Crystal & Symmetry & Case & Method & Result \\
\hline
L11 PtCu & R-3m & under biaxial strain of +0.5% in the (0001) plane & PET-OMAD-S (machine-learned potential) & energy relative to the unstrained structure 0.787 meV/atom; ⟨σ_∥⟩ (tension positive) 1.854 GPa \\
ordered MoSe0.5Te1.5 & P3m1 & under biaxial strain of +1.2% in the (0001) plane & GW (G₀W₀@PBEsol) & computed minimum direct band gap 1.021 eV \\